Calculated properties

HfTiO4 (I41/amd) was studied in r2SCAN+U, where its shear modulus equals 49 GPa and its Young's modulus equals 137 GPa.
Within r2SCAN+rVV10, PbPdO2 (lead palladium oxide) (Pccm) is found to have a shear modulus of 24 GPa and a Young's modulus of 67 GPa.
Within r2SCAN+rVV10, distorted perovskite strontium hafnium sulfide is found to have a shear modulus of 44 GPa and a Young's modulus of 111 GPa.
Na12Bi4O11 (Cm) was studied in r2SCAN+rVV10, where its shear modulus equals 28 GPa and its Young's modulus equals 69 GPa.